Simulation summary

## NbMo2Si6 [C222]
HSEsol results
density of states N(E) averaged over approximately E_F ± 0.4 eV: 0.219 states/eV per atom

## monoclinic Nb₂Pt₂Ag₅Pd₃ [#8]
DFT-PBEsol results
density of states N(E) averaged over approximately E_F ± 0.4 eV: 0.600 states/eV per atom
shear modulus (VRH average): 60.91 GPa
Hill Young's modulus E_H: 164.2 GPa
Γ-point frequency of the computational cell's topmost phonon branch: 209.4 cm⁻¹
mixing energy relative to NbPtPd₄ and NbPtAg₄ in the Cmmm structure: -30.21 meV per atom
Voigt-Reuss-Hill Poisson ratio ν_VRH: 0.348

## tetragonal NiAl (nickel monoaluminide) [#141], copper substituting for nickel, 1 in 18
vdW-DF2 results
density of states N(E) averaged over approximately E_F ± 0.4 eV: 0.257 states/eV per atom

## orthorhombic Ca₅MgGa₂ [#69]
DFT-PBEsol results
density of states N(E) averaged over approximately E_F ± 0.4 eV: 0.915 states/eV per atom

## ZrMnP [Pnma], Hf substituting for Zr, 12.5% Hf
optB86b-vdW results
density of states N(E) averaged over approximately E_F ± 0.4 eV: 0.559 states/eV per atom
spin polarization near E_F: -21.85 %
net spin magnetic moment per cell: 14.83 μB
maximum local spin moment: 1.887 μB

## orthorhombic RuFeP₂ [#26], cobalt substituting for iron, 1 in 8
optB86b-vdW results
density of states N(E) averaged over approximately E_F ± 0.4 eV: 0.495 states/eV per atom
net spin magnetic moment per cell: 0.005 μB
maximum local spin moment: 0.003 μB

## tetragonal Ag₁₂InSn₃ [#123], neutral missing silver atom (site 3 of 5), 32-atom cell
DFT-PBEsol results
density of states N(E) averaged over approximately E_F ± 0.4 eV: 0.336 states/eV per atom

## monoclinic ordered In₀.₅Ga₁.₅NSb [#5], cadmium substituting for indium, 1 in 4
DFT-PBEsol results
density of states N(E) averaged over approximately E_F ± 0.4 eV: 0.210 states/eV per atom

## Mn2N [P-31m]
DFT-r2SCAN results
density of states N(E) averaged over approximately E_F ± 0.4 eV: 0.487 states/eV per atom
spin polarization near E_F: -1.79 %
maximum local spin moment: 2.507 μB
lab value: Mn2N (orthorhombic, Pbcn): ordered moment = 1.6 μB (for Mn, 120 K)

## CoAgAl2 [P-3m1]
DFT-r2SCAN results
density of states N(E) averaged over approximately E_F ± 0.4 eV: 0.372 states/eV per atom
spin polarization near E_F: -22.13 %
maximum local spin moment: 1.214 μB

## tetragonal Ni₅GeS₂ [#139], oxygen substituting for sulfur, 1 in 8
DFT-HSE06 results
remark: doubtful: the cells may be in different spin or electronic states, so their differences needn't come from the stated change
density of states N(E) averaged over approximately E_F ± 0.4 eV: 0.215 states/eV per atom
net spin magnetic moment per cell: 8.024 μB

## Ta5As2P3 [P-6m2], Sb substituting for P (site 2 of 2), 1 in 9
DFT-r2SCAN results
density of states N(E) averaged over approximately E_F ± 0.4 eV: 0.164 states/eV per atom

## Mn3GaN [R-3m], C substituting for N, 1 in 7
DFT-r2SCAN results
density of states N(E) averaged over approximately E_F ± 0.4 eV: 0.580 states/eV per atom
spin polarization near E_F: -29.43 %
net spin magnetic moment per cell: 72.15 μB
maximum local spin moment: 3.285 μB

## AuCu6In [P-6m2]
rSCAN results
density of states N(E) averaged over approximately E_F ± 0.4 eV: 0.256 states/eV per atom

## Sc3RhZn8 [Cm]
r²SCAN+SOC results
density of states N(E) averaged over approximately E_F ± 0.4 eV: 0.470 states/eV per atom

## MgSc2Sn [P4/mmm], neutral Sc-on-Sn antisite, 32-atom cell
DFT (LDA) results
density of states N(E) averaged over approximately E_F ± 0.4 eV: 1.040 states/eV per atom

## CaAuAl4Ge2 [R-3m], neutral Ge-on-Au antisite, 32-atom cell
DFT-PBEsol results
density of states N(E) averaged over approximately E_F ± 0.4 eV: 0.170 states/eV per atom

## tetragonal Fe₃Co [#129]
DFT-r2SCAN results
density of states N(E) averaged over approximately E_F ± 0.4 eV: 0.409 states/eV per atom
spin polarization near E_F: -36.19 %
maximum local spin moment: 2.928 μB

## rhombohedral Ni₂AuSn₄ [#166], palladium substituting for gold, 1 in 4
DFT-HSE06 results
density of states N(E) averaged over approximately E_F ± 0.4 eV: 0.286 states/eV per atom

## Rb2PdAgF6 [I4/mmm]
mBEEF results
density of states N(E) averaged over approximately E_F ± 0.4 eV: 0.294 states/eV per atom

## monoclinic Zr₂Ti₃NbN₆ [#6]
DFT-HSE06 results
density of states N(E) averaged over approximately E_F ± 0.4 eV: 0.318 states/eV per atom

## triclinic YZr₄O₉ [#1], neutral missing oxygen atom (site 9 of 9), 28-atom cell
DFT-HSE06 results
density of states N(E) averaged over approximately E_F ± 0.4 eV: 0.022 states/eV per atom

## cubic TiWMn₄ [#216], zirconium substituting for titanium, 1 in 4
DFT-r2SCAN results
density of states N(E) averaged over approximately E_F ± 0.4 eV: 1.339 states/eV per atom

## orthorhombic PtPd₂Ni₅ [#25], neutral missing nickel atom (site 4 of 5), 32-atom cell
DFT-r2SCAN results
remark: doubtful: the cells may be in different spin or electronic states, so their differences needn't come from the stated change
density of states N(E) averaged over approximately E_F ± 0.4 eV: 1.061 states/eV per atom
spin polarization near E_F: -68.80 %
net spin magnetic moment per cell: 20.1 μB

## tetragonal LaAg₃Al [#107], indium substituting for aluminum, 1 in 5
DFT-HSE06 results
density of states N(E) averaged over approximately E_F ± 0.4 eV: 0.593 states/eV per atom

## V3Ni [Pm-3n], Sb substituting for Ni, 1 in 8
DFT (LDA) results
density of states N(E) averaged over approximately E_F ± 0.4 eV: 1.309 states/eV per atom

## cubic VRhSb [#216]
DFT-HSE06 results
density of states N(E) averaged over approximately E_F ± 0.4 eV: 0.509 states/eV per atom
spin polarization near E_F: 27.85 %
maximum local spin moment: 1.703 μB

## Mg4VN4 [P-43m]
DFT (LDA) results
density of states N(E) averaged over approximately E_F ± 0.4 eV: 0.394 states/eV per atom
spin polarization near E_F: 70.42 %
maximum local spin moment: 0.767 μB

## tetragonal ordered In₀.₅Ga₀.₃₇₅Al₀.₁₂₅Se [#111], neutral missing selenium atom (next to 1 Al and 1 Ga), 32-atom cell
DFT (LDA) results
density of states N(E) averaged over approximately E_F ± 0.4 eV: 0.170 states/eV per atom

## rhombohedral Nb₈Cu₃NiAl₁₂ [#166]
DFT-PBEsol results
density of states N(E) averaged over approximately E_F ± 0.4 eV: 0.455 states/eV per atom
mixing energy relative to Nb₂CuAl₃ and Nb₂NiAl₃ in the R3̄m structure: 0.358 meV per atom

## triclinic Co₄Al₅Si [#2]
DFT-r2SCAN results
density of states N(E) averaged over approximately E_F ± 0.4 eV: 0.542 states/eV per atom

## cubic Cu₃AsS₄ [#215]
r²SCAN+SOC results
density of states N(E) averaged over approximately E_F ± 0.4 eV: 0.360 states/eV per atom